Calculated properties

Formula	Case	Method	Remark	Smallest pseudocubic lattice constant [angstrom]	Intermediate pseudocubic lattice parameter [angstrom]	Largest pseudocubic lattice parameter [angstrom]
monoclinic (P21/c) HfO2 with Sr on 6.25% of the cation sites and compensating vacancies on 3.12% of the O sites	clamped to the polar phase's (001) plane at -2% biaxial strain, in its own lowest orientation, one quasi-random Hf30Sr2O62 cell	LDA	not checked against measurements	4.881	5.102	5.329
monoclinic (P21/c) HfO2 with Gd on 6.25% of the cation sites and compensating vacancies on 1.56% of the O sites	clamped to the polar phase's (001) plane at -1% biaxial strain, in its own lowest orientation, one quasi-random Hf30Gd2O63 cell	LDA	not checked against measurements	4.946	5.147	5.284
Sc+Nb co-substituted ZrO2 with the tetragonal P42/nmc structure (cation-site fractions: 6.25% Sc, 6.25% Nb)	zero stress, one Zr28Sc2Nb2O64 special quasirandom structure (SQS)	PBEsol	not checked against measurements	5.058	5.063	5.178
t-phase ZrO2 (P42/nmc) with 6.25% La (cation-site basis) and 1.56% compensating O vacancies (O-site basis)	coherent with the (111) plane of the polar phase at +3% biaxial strain, in its own most stable orientation, one SQS supercell (Zr30La2O63)	r2SCAN	not checked against measurements; the tetragonal cell is distorted, and is tetragonal only on average	5.185	5.197	5.319
monoclinic (P21/c) HfO2 with La on 12.5% of the cation sites and compensating vacancies on 3.12% of the O sites, with the dopants clustered on neighbouring sites	Hf28La4O62 periodic cell, no epitaxial constraint, relaxed lattice	r2SCAN+rVV10	not checked against measurements	5.179	5.185	5.350
ZrO2 + 12.5 at.% Y + 6.25 at.% Mo (cation basis), orthorhombic Pbca, antipolar	zero stress, one Zr26Y4Mo2O64 special quasirandom structure (SQS)	r2SCAN+rVV10	not checked against measurements	5.064	5.108	5.280
6.25 cat.% Ge-doped tetragonal ZrO2 (P42/nmc), dopants filling adjacent cation planes in turn normal to the polar-phase c axis	Zr30Ge2O64 periodic cell, no epitaxial constraint, relaxed lattice	HSE06	not checked against measurements	5.060	5.067	5.200
monoclinic P21/c ZrO2 co-doped with La (3.12%) and Nb (3.12%) on the cation sublattice	zero stress, one Zr30LaNbO64 special quasirandom structure (SQS)	HSE06	not checked against measurements	5.166	5.207	5.341
antipolar orthorhombic (Pbca) Hf0.5Zr0.5O2 doped with 6.25 cat.% Al, charge-compensated by oxygen vacancies on 1.56% of the O sites	zero stress, one Hf15Zr15Al2O63 special quasirandom structure (SQS)	LDA	not checked against measurements	4.954	5.009	5.165
t-phase Hf0.5Zr0.5O2 (P42/nmc) with 6.25% Gd (cation-site basis) and 1.56% compensating O vacancies (O-site basis)	coherent with the (001) plane of the polar phase at +3% biaxial strain, in its own most stable orientation, one SQS supercell (Hf15Zr15Gd2O63)	PBEsol	not checked against measurements; the tetragonal cell is distorted, and is tetragonal only on average	5.028	5.204	5.417
Ca-substituted polar orthorhombic Hf0.5Zr0.5O2 with Ca on 3.12% of cation sites and 1.56% of the O sites vacant to compensate it	coherent with the (001) plane of the polar phase at -1% biaxial strain, in its own most stable orientation, one SQS supercell (Zr16Hf15CaO63)	r2SCAN+rVV10	not checked against measurements	4.994	5.117	5.200
antipolar orthorhombic Pbca Hf0.5Zr0.5O2 with a cerium cation fraction of 6.25%	coherent with the (111) plane of the polar phase at +1% biaxial strain, in its own most stable orientation, one SQS supercell (Hf15Zr15Ce2O64)	LDA	not checked against measurements	5.032	5.058	5.228
t-phase (P42/nmc) Hf0.5Zr0.5O2 with Gd and Ge dopants on 6.25% and 3.12% of the cation sites and compensating vacancies on 1.56% of the O sublattice	zero stress, one Zr15Hf14Gd2GeO63 special quasirandom structure (SQS)	PBEsol	not checked against measurements	5.082	5.083	5.148
monoclinic P21/c HfO2 co-doped with Y (3.12%) and Nb (3.12%) on the cation sublattice	zero stress, one Hf30YNbO64 special quasirandom structure (SQS)	r2SCAN	not checked against measurements	5.119	5.187	5.298
t-phase HfO2 (P42/nmc) with 3.12% Sr (cation-site basis) and 1.56% compensating O vacancies (O-site basis)	coherent with the (001) plane of the polar phase at -2% biaxial strain, in its own most stable orientation, one SQS supercell (Hf31SrO63)	LDA	not checked against measurements; the tetragonal cell is distorted, and is tetragonal only on average	4.882	5.089	5.095
t-phase Hf0.5Zr0.5O2 (P42/nmc) with 3.12% Ba (cation-site basis) and 1.56% compensating O vacancies (O-site basis)	coherent with the (001) plane of the polar phase at +2% biaxial strain, in its own most stable orientation, one SQS supercell (Zr16Hf15BaO63)	PBEsol	not checked against measurements; the tetragonal cell is distorted, and is tetragonal only on average	5.077	5.138	5.368
antipolar orthorhombic (Pbca) ZrO2 with Y on 3.12% of the cation sites and F on 1.56% of the anion sites	stress-free, one quasi-random Zr31YO63F cell	LDA	not checked against measurements	4.996	5.043	5.217
t-phase (P42/nmc) ZrO2 with an uncompensated O-vacancy concentration of 3.12% of O sites	epitaxially matched to polar-phase (111) at -2% in-plane biaxial strain, oriented to minimize its own energy, Zr32O62 cell	r2SCAN+rVV10	not checked against measurements	5.075	5.092	5.176
baddeleyite-type (P21/c) HfO2 with 1.56% of O sites left empty and no charge compensation of the vacancies	epitaxially matched to polar-phase (111) at +2% in-plane biaxial strain, oriented to minimize its own energy, Hf32O63 cell	r2SCAN+rVV10	not checked against measurements	4.929	5.084	5.301
ZrO2:Ce (antipolar Pbca, 6.25% of cation sites, adjacent cation planes ⊥ polar-phase b filled sequentially)	Zr30Ce2O64 periodic cell, no epitaxial constraint, relaxed lattice	LDA	-	5.016	5.054	5.227
Te-doped Pbcn Hf0.5Zr0.5O2 (3.12 cat.% Te)	zero stress, one Zr16Hf15TeO64 special quasirandom structure (SQS)	r2SCAN+rVV10	not checked against measurements	4.972	5.206	5.675
HfO2 in space group Pca2₁ (No. 29)	epitaxially strained to the (011) plane of the polar phase at +3% biaxial strain, in its own lowest-energy orientation	r2SCAN	not checked against measurements	5.046	5.096	5.404
m-HfO2 (space group P21/c) with substitutional Y at 6.25% and Si at 3.12% of cation sites plus charge-compensating vacancies at 1.56% of O sites	zero stress, one Hf29Y2SiO63 special quasirandom structure (SQS)	PBEsol	not checked against measurements	5.119	5.175	5.304
antipolar orthorhombic (Pbca) Hf0.5Zr0.5O2 doped with 18.8 cat.% In, charge-compensated by oxygen vacancies on 4.69% of the O sites	zero stress, one Hf13Zr13In6O61 special quasirandom structure (SQS)	r2SCAN+rVV10	not checked against measurements	5.053	5.100	5.209